DFT results

crystal  case  method  remark  result
P at the coincidence interface of Cu(111) with Ta-terminated WC-type TaN(0001)  most stable site, one solute atom per 0.66 nm², matched at 4:3 surface cells, rotated by 30°, TaN strained by -0.6% and -0.6%  DFT-r2SCAN  an idealized interface, with no sites tried inside the TaN  shortest P-Cu distance from the solute 2.29 Å; shortest P-Ta distance from the solute 2.68 Å; Bader charge of the P solute -0.90 e; Voronoi volume of the P solute 12.1 Å³
P substituting for Al at the coincidence interface of Al-terminated θ-CuAl2(001) with two sheets of graphene  most stable site, one solute atom per 1.08 nm², matched at 3:20 surface cells, rotated by 15°, graphene strained by 3.5% and -0.4%  r2SCAN+rVV10  an idealized interface, with no sites tried inside the graphene  shortest P-Cu distance from the solute 2.36 Å; shortest P-Al distance from the solute 2.43 Å; Bader charge of the P solute -1.63 e; Voronoi volume of the P solute 19.2 Å³
P substitutional for Cu at the θ-CuAl<sub>2</sub> (211) twin boundary  solute at its minimum-energy site, area per solute 0.74 nm²  DFT-r2SCAN  -  shortest P-Cu distance from the solute 2.32 Å; shortest P-Al distance from the solute 2.52 Å; Bader charge of the P solute -1.77 e; Voronoi volume of the P solute 13.4 Å³